Calculated properties

formula	symmetry	case	functional	quadrupole coupling eQVzz/h of ⁶⁷Zn [MHz]	net spin on the atom (in its Voronoi cell) [electrons]
wurtzite ZnO	P63mc	vacancy of Zn, charge 0, spin 1, about Cs symmetry, nucleus: Zn with 4 O at 1.93 to 2.01 Å, 2.01 Å from the atom with the most spin, mean of 2 alike	r2SCAN on HSE06 geometries	10.8	0.015
InGaZnO4 (indium gallium zinc oxide)	P2/m, monoclinic	complex formed by N substituting for O and Al substituting for Ga, Ga and Zn ordered in rows, charge +2, spin 1/2, on the O site with 2 Ga and 2 Zn at a mean 1.99 Å, about Cs symmetry, nucleus: Zn with 3 O at 1.97 to 1.98 Å and 1 N at 2.12 Å, 2.12 Å from the atom with the most spin, mean of 2 alike	r2SCAN on HSE06 geometries	17.2	0.040